Relaxed structures from a DFT study of the reaction GaCH3(g) → GaCH3* (adsorption of a growth species) on clean InSb(110)

They can include metastable forms and reference structures, such as a clean host or a free molecule. Learned potentials proposed many of the starting structures, and made any amorphous part.

A slab (H12In30Sb30), relaxed in r2SCAN+rVV10 with the first 24 atoms held:
72
Lattice="13.8336 0 0 0 13.0424 0 0 0 27.5" pbc="T T F"
H 0 1.01 6
H 4.611 1.01 6
H 9.222 1.01 6
H 2.306 3.898 6.024
H 6.917 3.898 6.024
H 11.528 3.898 6.024
H 0 7.532 6
H 4.611 7.532 6
H 9.222 7.532 6
H 2.306 10.419 6.024
H 6.917 10.419 6.024
H 11.528 10.419 6.024
In 0 0 7.429
In 4.611 0 7.429
In 9.222 0 7.429
Sb 2.306 4.891 7.429
Sb 6.917 4.891 7.429
Sb 11.528 4.891 7.429
In 0 6.521 7.429
In 4.611 6.521 7.429
In 9.222 6.521 7.429
Sb 2.306 11.412 7.429
Sb 6.917 11.412 7.429
Sb 11.528 11.412 7.429
In 2.306 3.166 9.685
In 6.917 3.166 9.684
In 11.528 3.166 9.685
In 2.306 9.686 9.684
In 6.917 9.686 9.684
In 11.528 9.686 9.684
Sb 0 1.534 9.757
Sb 4.612 1.534 9.757
Sb 9.223 1.534 9.757
Sb 0 8.055 9.757
Sb 4.611 8.055 9.757
Sb 9.222 8.055 9.757
Sb 2.305 4.759 12.032
Sb 6.916 4.759 12.033
Sb 11.527 4.759 12.033
In -0.001 6.401 12.026
In 4.611 6.402 12.027
In 9.222 6.401 12.027
Sb 2.306 11.282 12.031
Sb 6.917 11.281 12.032
Sb 11.528 11.281 12.031
In -0.001 12.923 12.025
In 4.612 12.923 12.026
In 9.222 12.923 12.026
Sb 0 1.547 14.311
Sb 4.611 1.548 14.311
Sb 9.222 1.547 14.311
Sb 0.001 8.069 14.309
Sb 4.612 8.07 14.31
Sb 9.223 8.07 14.31
In 2.305 3.194 14.419
In 6.917 3.194 14.42
In 11.529 3.194 14.421
In 2.307 9.716 14.417
In 6.918 9.716 14.418
In 11.53 9.716 14.418
In 0 5.922 16.1
In 4.611 5.922 16.1
In 9.223 5.923 16.1
In 4.608 12.441 16.1
In 9.22 12.442 16.1
In 13.832 12.441 16.101
Sb 2.306 4.544 16.922
Sb 6.917 4.545 16.922
Sb 11.528 4.545 16.923
Sb 2.304 11.063 16.923
Sb 6.914 11.064 16.922
Sb 11.526 11.064 16.923

A slab (CGaH15In30Sb30), relaxed in r2SCAN+rVV10 with the first 24 atoms held:
77
Lattice="13.8336 0 0 0 13.0424 0 0 0 27.5" pbc="T T F"
H 0 1.01 6
H 4.611 1.01 6
H 9.222 1.01 6
H 2.306 3.898 6.024
H 6.917 3.898 6.024
H 11.528 3.898 6.024
H 0 7.532 6
H 4.611 7.532 6
H 9.222 7.532 6
H 2.306 10.419 6.024
H 6.917 10.419 6.024
H 11.528 10.419 6.024
In 0 0 7.429
In 4.611 0 7.429
In 9.222 0 7.429
Sb 2.306 4.891 7.429
Sb 6.917 4.891 7.429
Sb 11.528 4.891 7.429
In 0 6.521 7.429
In 4.611 6.521 7.429
In 9.222 6.521 7.429
Sb 2.306 11.412 7.429
Sb 6.917 11.412 7.429
Sb 11.528 11.412 7.429
Sb -0.001 1.556 9.742
In 2.326 3.155 9.679
In 6.917 3.181 9.695
In 11.505 3.155 9.68
Sb -0.001 8.048 9.742
In 2.311 9.674 9.672
In 6.917 9.703 9.702
In 11.521 9.675 9.676
Sb 4.628 1.532 9.761
Sb 9.205 1.531 9.761
Sb 4.624 8.042 9.775
Sb 9.208 8.042 9.775
In 13.829 6.287 11.92
Sb 2.335 4.715 12.043
Sb 11.493 4.714 12.043
In 4.63 6.369 12.04
In 9.2 6.37 12.042
Sb 2.312 11.34 11.971
Sb 6.921 11.329 12.047
Sb 11.521 11.333 11.983
In 13.831 12.972 12.021
Sb 6.914 4.685 12.1
In 4.611 12.975 12.069
In 9.23 12.98 12.074
Sb 13.827 7.986 14.108
In 2.24 9.647 14.227
Sb 13.831 1.641 14.305
Sb 4.596 8.063 14.301
Sb 9.236 8.064 14.304
In 11.587 9.658 14.258
Sb 4.524 1.514 14.435
Sb 9.308 1.528 14.435
In 6.916 9.674 14.361
In 6.915 3.093 14.517
In 2.279 3.333 14.558
In 11.56 3.345 14.567
In 13.798 12.496 16.007
In 4.603 5.95 16.15
In 4.607 12.305 16.146
In 9.222 12.319 16.139
In 9.253 5.955 16.156
In 0.027 6.642 16.56
Sb 2.145 10.927 16.782
Sb 11.644 10.923 16.825
Sb 6.927 4.579 16.941
Sb 6.916 10.912 16.946
Sb 2.204 4.789 16.995
Sb 11.66 4.81 17.004
Ga 0.137 8.973 17.998
C 0.077 9.724 19.824
H 0.036 10.812 19.816
H 13.031 9.336 20.342
H 0.974 9.407 20.361

A slab (CGaH15In30Sb30), relaxed in r2SCAN+rVV10 with the first 24 atoms held:
77
Lattice="13.8336 0 0 0 13.0424 0 0 0 27.5" pbc="T T F"
H 0 1.01 6
H 4.611 1.01 6
H 9.222 1.01 6
H 2.306 3.898 6.024
H 6.917 3.898 6.024
H 11.528 3.898 6.024
H 0 7.532 6
H 4.611 7.532 6
H 9.222 7.532 6
H 2.306 10.419 6.024
H 6.917 10.419 6.024
H 11.528 10.419 6.024
In 0 0 7.429
In 4.611 0 7.429
In 9.222 0 7.429
Sb 2.306 4.891 7.429
Sb 6.917 4.891 7.429
Sb 11.528 4.891 7.429
In 0 6.521 7.429
In 4.611 6.521 7.429
In 9.222 6.521 7.429
Sb 2.306 11.412 7.429
Sb 6.917 11.412 7.429
Sb 11.528 11.412 7.429
Sb 4.614 1.553 9.745
In 2.29 3.156 9.681
In 6.938 3.156 9.681
In 11.526 3.179 9.693
Sb 4.612 8.048 9.743
In 2.301 9.672 9.667
In 6.922 9.678 9.68
In 11.523 9.7 9.7
Sb 9.237 1.53 9.761
Sb 13.818 1.535 9.759
Sb 9.232 8.04 9.776
Sb 13.821 8.045 9.773
In 4.624 6.299 11.93
Sb 2.286 4.72 12.043
Sb 6.949 4.713 12.047
In 9.242 6.371 12.045
In 13.82 6.371 12.037
Sb 2.295 11.343 11.96
Sb 6.919 11.322 11.999
Sb 11.512 11.324 12.046
In 4.616 12.967 12.026
Sb 11.534 4.695 12.09
In 9.204 12.979 12.073
In 13.821 12.966 12.057
Sb 4.626 7.993 14.126
In 2.371 9.642 14.203
Sb 4.614 1.615 14.323
Sb 0.013 8.06 14.302
Sb 9.21 8.062 14.309
In 6.87 9.669 14.302
Sb 0.078 1.509 14.418
Sb 9.143 1.556 14.415
In 11.53 9.676 14.366
In 11.532 3.108 14.503
In 2.33 3.307 14.539
In 6.869 3.346 14.573
In 4.711 12.469 16.032
In 13.812 5.938 16.14
In 13.826 12.317 16.141
In 9.24 12.361 16.118
In 9.159 5.954 16.162
In 4.507 6.608 16.553
Sb 2.467 10.939 16.746
Sb 11.489 4.575 16.938
Sb 6.885 10.942 16.869
Sb 11.527 10.932 16.941
Sb 2.358 4.738 16.981
Sb 6.746 4.818 17.01
Ga 4.148 8.883 18.024
C 4.314 9.641 19.838
H 4.568 10.7 19.805
H 3.355 9.529 20.35
H 5.082 9.103 20.396

A slab (CGaH15In30Sb30), relaxed in r2SCAN+rVV10 with the first 24 atoms held:
77
Lattice="13.8336 0 0 0 13.0424 0 0 0 27.5" pbc="T T F"
H 0 1.01 6
H 4.611 1.01 6
H 9.222 1.01 6
H 2.306 3.898 6.024
H 6.917 3.898 6.024
H 11.528 3.898 6.024
H 0 7.532 6
H 4.611 7.532 6
H 9.222 7.532 6
H 2.306 10.419 6.024
H 6.917 10.419 6.024
H 11.528 10.419 6.024
In 0 0 7.429
In 4.611 0 7.429
In 9.222 0 7.429
Sb 2.306 4.891 7.429
Sb 6.917 4.891 7.429
Sb 11.528 4.891 7.429
In 0 6.521 7.429
In 4.611 6.521 7.429
In 9.222 6.521 7.429
Sb 2.306 11.412 7.429
Sb 6.917 11.412 7.429
Sb 11.528 11.412 7.429
Sb 9.22 1.554 9.744
In 2.306 3.179 9.694
In 6.895 3.155 9.68
In 11.545 3.156 9.681
Sb 9.221 8.048 9.743
In 2.308 9.701 9.7
In 6.91 9.676 9.678
In 11.533 9.673 9.668
Sb 0.015 1.534 9.76
Sb 4.595 1.53 9.761
Sb 0.012 8.044 9.774
Sb 4.6 8.04 9.775
In 9.211 6.295 11.928
Sb 6.883 4.713 12.046
Sb 11.55 4.719 12.042
In 0.015 6.371 12.039
In 4.59 6.371 12.044
Sb 2.318 11.325 12.046
Sb 6.913 11.325 11.992
Sb 11.537 11.342 11.963
In 9.218 12.969 12.024
Sb 2.3 4.692 12.093
In 0.009 12.968 12.061
In 4.626 12.98 12.074
Sb 9.21 7.99 14.122
In 11.462 9.642 14.209
Sb 9.219 1.624 14.316
Sb 4.625 8.063 14.307
Sb 13.821 8.061 14.303
In 6.968 9.667 14.286
Sb 4.692 1.547 14.423
Sb 13.751 1.511 14.422
In 2.305 9.675 14.365
In 2.302 3.103 14.507
In 11.502 3.316 14.545
In 6.959 3.346 14.571
In 9.136 12.477 16.021
In 0.016 5.941 16.143
In 0.005 12.314 16.142
In 4.602 12.347 16.126
In 4.666 5.953 16.16
In 9.311 6.616 16.558
Sb 11.364 10.937 16.755
Sb 2.337 4.574 16.94
Sb 2.307 10.926 16.943
Sb 6.973 10.933 16.855
Sb 7.077 4.817 17.007
Sb 11.465 4.751 16.988
Ga 9.605 8.907 18.02
C 9.441 9.66 19.836
H 9.241 10.73 19.811
H 8.633 9.154 20.366
H 10.379 9.491 20.371

A slab (CGaH15In30Sb30), relaxed in r2SCAN+rVV10 with the first 24 atoms held:
77
Lattice="13.8336 0 0 0 13.0424 0 0 0 27.5" pbc="T T F"
H 0 1.01 6
H 4.611 1.01 6
H 9.222 1.01 6
H 2.306 3.898 6.024
H 6.917 3.898 6.024
H 11.528 3.898 6.024
H 0 7.532 6
H 4.611 7.532 6
H 9.222 7.532 6
H 2.306 10.419 6.024
H 6.917 10.419 6.024
H 11.528 10.419 6.024
In 0 0 7.429
In 4.611 0 7.429
In 9.222 0 7.429
Sb 2.306 4.891 7.429
Sb 6.917 4.891 7.429
Sb 11.528 4.891 7.429
In 0 6.521 7.429
In 4.611 6.521 7.429
In 9.222 6.521 7.429
Sb 2.306 11.412 7.429
Sb 6.917 11.412 7.429
Sb 11.528 11.412 7.429
In 2.314 3.159 9.68
In 6.915 3.176 9.691
In 11.51 3.158 9.685
Sb -0.001 8.051 9.745
In 2.31 9.674 9.667
In 6.927 9.694 9.696
In 11.523 9.68 9.682
Sb 4.622 1.536 9.757
Sb 9.209 1.531 9.76
Sb 13.829 1.546 9.752
Sb 4.622 8.049 9.771
Sb 9.219 8.038 9.773
Sb 2.305 4.731 12.034
In 13.807 6.328 11.953
In 4.608 6.38 12.038
In 9.205 6.371 12.041
Sb 2.323 11.346 11.96
Sb 6.949 11.305 12.046
Sb 11.526 11.304 12.014
In 4.649 12.95 12.041
In 13.822 12.956 12.033
Sb 6.9 4.719 12.071
Sb 11.501 4.715 12.055
In 9.249 12.977 12.07
Sb 13.792 8.009 14.169
In 2.231 9.644 14.201
Sb -0.001 1.568 14.347
Sb 4.588 8.051 14.322
Sb 9.217 8.057 14.308
Sb 4.573 1.509 14.378
Sb 9.294 1.601 14.379
In 6.9 9.682 14.39
In 11.535 9.687 14.352
In 6.917 3.149 14.478
In 2.301 3.245 14.479
In 11.601 3.334 14.575
In 4.667 5.906 16.144
In 4.611 12.334 16.11
In 9.169 12.43 16.083
In 13.645 12.41 16.055
In 9.32 5.961 16.168
In 0.17 6.503 16.528
Sb 2.153 10.989 16.738
Sb 2.315 4.618 16.93
Sb 6.998 4.566 16.944
Sb 6.909 10.981 16.936
Sb 11.431 10.969 16.909
Sb 11.728 4.804 17.028
Ga 1.717 8.355 17.78
H 4.254 8.363 18.24
C 3.375 8.146 18.855
H 3.46 7.142 19.273
H 3.367 8.876 19.669

A slab (CGaH15In30Sb30), relaxed in r2SCAN+rVV10 with the first 24 atoms held:
77
Lattice="13.8336 0 0 0 13.0424 0 0 0 27.5" pbc="T T F"
H 0 1.01 6
H 4.611 1.01 6
H 9.222 1.01 6
H 2.306 3.898 6.024
H 6.917 3.898 6.024
H 11.528 3.898 6.024
H 0 7.532 6
H 4.611 7.532 6
H 9.222 7.532 6
H 2.306 10.419 6.024
H 6.917 10.419 6.024
H 11.528 10.419 6.024
In 0 0 7.429
In 4.611 0 7.429
In 9.222 0 7.429
Sb 2.306 4.891 7.429
Sb 6.917 4.891 7.429
Sb 11.528 4.891 7.429
In 0 6.521 7.429
In 4.611 6.521 7.429
In 9.222 6.521 7.429
Sb 2.306 11.412 7.429
Sb 6.917 11.412 7.429
Sb 11.528 11.412 7.429
In 2.305 3.159 9.682
In 6.925 3.154 9.673
In 11.52 3.153 9.672
In 2.306 9.684 9.677
In 6.916 9.688 9.687
In 11.529 9.687 9.686
Sb 4.614 1.533 9.754
Sb 9.222 1.51 9.791
Sb 13.831 1.532 9.755
Sb 0.002 8.055 9.758
Sb 4.61 8.055 9.758
Sb 9.222 8.058 9.752
Sb 2.306 4.744 12.034
Sb 6.903 4.783 11.995
Sb 11.542 4.784 11.993
In 0.024 6.413 12.032
In 4.587 6.413 12.032
In 9.222 6.403 12.016
Sb 2.306 11.274 12.021
Sb 6.911 11.268 12.045
Sb 11.535 11.266 12.045
In 0.004 12.91 12.012
In 4.607 12.91 12.011
In 9.224 12.911 12.098
Sb 0.012 1.537 14.291
Sb 4.599 1.537 14.291
In 6.893 3.189 14.339
In 11.551 3.19 14.336
Sb 9.221 8.099 14.28
Sb 9.222 1.554 14.435
In 2.306 3.187 14.43
Sb 0.033 8.021 14.351
Sb 4.578 8.022 14.35
In 2.305 9.716 14.413
In 6.864 9.681 14.414
In 11.579 9.679 14.415
In 9.218 5.949 16.042
In 0.024 5.834 16.146
In 4.591 5.833 16.145
In 0.001 12.442 16.092
In 4.609 12.442 16.092
In 9.222 12.342 16.161
Sb 7.012 4.462 16.891
Sb 11.432 4.469 16.884
Sb 6.873 11.004 16.925
Sb 11.571 11.003 16.925
Sb 2.305 11.071 16.918
Sb 2.307 4.434 16.978
Ga 9.228 2.607 17.2
H 8.349 0.613 18.723
H 10.134 0.633 18.725
C 9.235 1.252 18.691
H 9.227 1.864 19.599

A slab (CGaH15In30Sb30), relaxed in r2SCAN+rVV10 with the first 24 atoms held:
77
Lattice="13.8336 0 0 0 13.0424 0 0 0 27.5" pbc="T T F"
H 0 1.01 6
H 4.611 1.01 6
H 9.222 1.01 6
H 2.306 3.898 6.024
H 6.917 3.898 6.024
H 11.528 3.898 6.024
H 0 7.532 6
H 4.611 7.532 6
H 9.222 7.532 6
H 2.306 10.419 6.024
H 6.917 10.419 6.024
H 11.528 10.419 6.024
In 0 0 7.429
In 4.611 0 7.429
In 9.222 0 7.429
Sb 2.306 4.891 7.429
Sb 6.917 4.891 7.429
Sb 11.528 4.891 7.429
In 0 6.521 7.429
In 4.611 6.521 7.429
In 9.222 6.521 7.429
Sb 2.306 11.412 7.429
Sb 6.917 11.412 7.429
Sb 11.528 11.412 7.429
In 2.305 3.163 9.677
In 6.916 3.166 9.686
In 11.528 3.166 9.686
In 2.306 9.681 9.682
In 6.926 9.675 9.672
In 11.521 9.676 9.675
Sb 0.001 1.534 9.758
Sb 4.609 1.535 9.757
Sb 9.222 1.537 9.753
Sb 9.223 8.03 9.792
Sb 4.615 8.054 9.755
Sb 13.832 8.054 9.754
Sb 6.908 4.741 12.048
Sb 11.534 4.744 12.045
Sb 2.305 4.752 12.021
In 0.003 6.387 12.009
In 4.607 6.387 12.011
Sb 2.305 11.267 12.033
Sb 6.904 11.308 11.99
Sb 11.543 11.307 11.997
In 0.024 12.937 12.034
In 4.588 12.934 12.029
In 9.225 12.927 12.019
In 9.219 6.384 12.095
Sb 4.579 1.501 14.348
Sb 9.226 1.574 14.289
Sb 0.009 8.058 14.287
Sb 4.597 8.061 14.288
In 6.889 9.717 14.335
In 11.548 9.71 14.341
Sb 0.032 1.5 14.354
In 2.305 3.194 14.413
In 6.869 3.157 14.424
In 11.58 3.16 14.416
Sb 9.218 8.08 14.422
In 2.301 9.708 14.427
In 9.226 12.462 16.048
In -0.001 5.923 16.09
In 4.609 5.925 16.091
In 0.006 12.348 16.143
In 4.573 12.353 16.136
In 9.215 5.832 16.159
Sb 6.873 4.49 16.93
Sb 11.565 4.492 16.922
Sb 2.305 4.553 16.916
Sb 7 10.998 16.885
Sb 11.426 10.966 16.899
Sb 2.296 10.954 16.976
Ga 9.185 9.114 17.194
H 9.918 7.022 18.707
H 8.147 7.236 18.74
C 9.106 7.755 18.684
H 9.206 8.365 19.588

A slab (CGaH15In30Sb30), relaxed in r2SCAN+rVV10 with the first 24 atoms held:
77
Lattice="13.8336 0 0 0 13.0424 0 0 0 27.5" pbc="T T F"
H 0 1.01 6
H 4.611 1.01 6
H 9.222 1.01 6
H 2.306 3.898 6.024
H 6.917 3.898 6.024
H 11.528 3.898 6.024
H 0 7.532 6
H 4.611 7.532 6
H 9.222 7.532 6
H 2.306 10.419 6.024
H 6.917 10.419 6.024
H 11.528 10.419 6.024
In 0 0 7.429
In 4.611 0 7.429
In 9.222 0 7.429
Sb 2.306 4.891 7.429
Sb 6.917 4.891 7.429
Sb 11.528 4.891 7.429
In 0 6.521 7.429
In 4.611 6.521 7.429
In 9.222 6.521 7.429
Sb 2.306 11.412 7.429
Sb 6.917 11.412 7.429
Sb 11.528 11.412 7.429
Sb 9.22 1.554 9.744
In 2.307 3.179 9.694
In 6.896 3.155 9.68
In 11.545 3.157 9.681
Sb 9.221 8.049 9.742
In 2.309 9.7 9.7
In 6.911 9.678 9.679
In 11.534 9.672 9.668
Sb 0.016 1.535 9.76
Sb 4.596 1.53 9.761
Sb 0.013 8.043 9.774
Sb 4.601 8.04 9.776
In 9.209 6.297 11.927
Sb 6.882 4.713 12.045
Sb 11.549 4.719 12.043
In 0.015 6.37 12.039
In 4.591 6.371 12.045
Sb 2.32 11.324 12.047
Sb 6.914 11.324 11.997
Sb 11.539 11.343 11.961
In 9.217 12.968 12.024
Sb 2.3 4.692 12.093
In 0.012 12.967 12.06
In 4.627 12.979 12.074
Sb 9.21 7.991 14.12
In 11.462 9.642 14.204
Sb 9.219 1.622 14.317
Sb 4.626 8.063 14.308
Sb 13.821 8.06 14.303
In 6.968 9.669 14.296
Sb 4.693 1.548 14.421
Sb 13.752 1.508 14.422
In 2.305 9.675 14.366
In 2.302 3.102 14.506
In 11.504 3.312 14.542
In 6.96 3.347 14.572
In 9.132 12.478 16.025
In 0.017 5.939 16.141
In 0.007 12.313 16.146
In 4.603 12.352 16.127
In 4.665 5.953 16.159
In 9.319 6.612 16.553
Sb 11.363 10.937 16.75
Sb 2.338 4.572 16.939
Sb 2.309 10.926 16.943
Sb 6.97 10.938 16.865
Sb 11.468 4.744 16.986
Sb 7.08 4.822 17.005
Ga 9.647 8.89 18.021
C 9.523 9.592 19.859
H 9.415 10.676 19.882
H 8.676 9.131 20.37
H 10.443 9.321 20.383
